{"formula": "NpSiH", "sg": "Cmcm", "xc": "r2SCAN", "states at Fermi level with spin-orbit coupling [per eV per atom]": 0.27}
{"formula": "triclinic C7H14F3O3STe2", "sg": "No. 2", "xc": "r2SCAN+rVV10", "energy above hull [meV/atom]": 218, "cohesive energy [eV/atom]": 4.05, "density [g/cm³]": 2.53, "formation energy with spin-orbit coupling [eV/atom]": -0.517}